First-principles data

crystal & space group & method & formation energy [eV/atom] & expt. \\
\hline
monoclinic Mg$_2$GeSiN$_4$ & Pc, #7 & r²SCAN & -1.05 & - \\
tetragonal CdZnSi$_2$P$_4$ & I$\bar{4}$, #82 & HSE & -0.32 & - \\
tetragonal DyCr$_2$Si$_2$C & P4/mmm, #123 & r²SCAN & -0.46 & - \\
rhombohedral Ca3SiO5 & R3m & r²SCAN & -3.25 & formation enthalpy = -700.6 kcal/mol (hatrurite) \\
triclinic C$_{15}$H$_{14}$ON$_2$ & P$\bar{1}$, #2 & r²SCAN+D4 & -0.10 & - \\
trigonal CdMnS$_2$ & P3m1, #156 & r²SCAN & -0.95 & - \\
triclinic Li$_6$Sn$_2$O$_7$ & P$\bar{1}$, #2 & r²SCAN & -2.04 & - \\
orthorhombic NaSrAsS$_4$ & Ama2, #40 & r²SCAN+rVV10 & -1.15 & - \\
chalcopyrite LiGaTe$_2$ & I$\bar{4}$2d, #122 & r²SCAN+rVV10 & -0.72 & - \\
tetragonal LaSnBi & P4/nmm, #129 & rev-vdW-DF2 & -0.67 & - \\
layered perovskite K$_2$SrTa$_2$O$_7$ & - & r²SCAN & -3.01 & - \\
trigonal Zn$_5$SeS$_4$ & P3m1, #156 & r²SCAN & -0.94 & - \\
cubic La$_{12}$Ni$_6$Zn & Im$\bar{3}$, #204 & r²SCAN & -0.23 & - \\
monoclinic Li$_2$Ba$_2$CeO$_5$ & C2/m, #12 & HSE & -2.68 & - \\
inverse trirutile Cr$_2$WO$_6$ & P4$_2$/mnm, #136 & r²SCAN & -2.40 & - \\
hexagonal Hf$_5$CuBi$_3$ & P6$_3$/mcm, #193 & r²SCAN & -0.22 & - \\